{"compound": "tetragonal TiAl", "space_group": "P4/mmm, no. 123", "system": "freestanding 1.85 nm thick membrane with (111) surface orientation, made, indices of the four-atom cell, 8 atomic layers", "method": "RPBE on rescaled r2SCAN geometries", "remark": "not checked against measurements", "excess energy over the bulk crystal (0 K) [eV/atom]": 0.171, "excess energy per nominal surface area (0 K) [J/m²]": 1.54}
{"compound": "PtSi", "space_group": "Pnma", "system": "free-standing 1.35 nm diameter [010] nanowire, 34 atoms per repeat, as Pt17Si17", "method": "r2SCAN", "remark": "not checked against measurements", "excess energy over the bulk crystal (0 K) [eV/atom]": 0.482, "excess energy per nominal surface area (0 K) [J/m²]": 1.72}
{"compound": "tetragonal Ru₂Al₃", "space_group": "I4/mmm, no. 139", "system": "freestanding 1.09 nm thick membrane with (110) surface orientation, made, 5 atomic layers", "method": "r2SCAN", "remark": "not checked against measurements", "excess energy over the bulk crystal (0 K) [eV/atom]": 0.344, "excess energy per nominal surface area (0 K) [J/m²]": 2.22}
{"compound": "cubic OsSi", "space_group": "Pm3̄m, no. 221", "system": "freestanding [100]-oriented nanowire, 1.52 nm in diameter,, 42 atoms per repeat, as Os21Si21", "method": "RPBE on rescaled r2SCAN geometries", "remark": "not checked against measurements", "excess energy over the bulk crystal (0 K) [eV/atom]": 0.467, "excess energy per nominal surface area (0 K) [J/m²]": 2.19}
{"compound": "trigonal Cu₂Al₃", "space_group": "P3̄m1, no. 164", "system": "freestanding 0.2 nm thick membrane with (112̄0) surface orientation, made, 1 atomic layer", "method": "PBEsol on rescaled r2SCAN geometries", "remark": "not checked against measurements", "excess energy over the bulk crystal (0 K) [eV/atom]": 1.092, "excess energy per nominal surface area (0 K) [J/m²]": 1.24}
{"compound": "hexagonal Al₃Ir", "space_group": "P6₃/mmc, no. 194", "system": "freestanding [21̄1̄0]-oriented nanowire, 0.43 nm in diameter,, 4 atoms per repeat, as Al3Ir", "method": "r2SCAN", "remark": "not checked against measurements; magnetic here, unlike the bulk, perhaps spuriously", "excess energy over the bulk crystal (0 K) [eV/atom]": 1.755, "excess energy per nominal surface area (0 K) [J/m²]": 1.97}
{"compound": "cubic Ni", "space_group": "Fm3̄m, no. 225", "system": "freestanding 1.2 nm thick membrane with (111) surface orientation, made, 6 atomic layers", "method": "r2SCAN on rescaled PBEsol geometries", "remark": "not checked against measurements", "excess energy over the bulk crystal (0 K) [eV/atom]": 0.231, "excess energy per nominal surface area (0 K) [J/m²]": 2.11}
{"compound": "cubic TaN", "space_group": "Fm3̄m, no. 225", "system": "freestanding 1.76 nm thick membrane with (100) surface orientation, made, 8 atomic layers", "method": "PBEsol on rescaled r2SCAN geometries", "remark": "not checked against measurements", "excess energy over the bulk crystal (0 K) [eV/atom]": 0.066, "excess energy per nominal surface area (0 K) [J/m²]": 0.88}